Computed values

At the PBEsol level, cleavage along the (0001) plane of Co (P63/mmc, no. 194) (cleaved between atomic layers spaced 1.98 Å apart) (remark: not checked against measurements) shows a relaxed work of separation (both faces together, in the 1×1 cell) of 5.08 J/m², a rigid work of separation (both faces together, unrelaxed) of 5.15 J/m², a peak traction (in rigid separation) of 36.3 GPa, an opening at the peak traction of 0.54 Å and a rigid work of separation per broken bond of 0.56 eV. At the PBEsol on rescaled r2SCAN geometries level, cleavage along the (111) plane of Cu (Fm-3m, no. 225) (cleaved between atomic layers spaced 2.06 Å apart) (remark: not checked against measurements) shows a relaxed work of separation (both faces together, in the 1×1 cell) of 3.29 J/m², a rigid work of separation (both faces together, unrelaxed) of 3.29 J/m² and a peak traction (in rigid separation, estimated at r2SCAN's peak opening) of 23.7 GPa.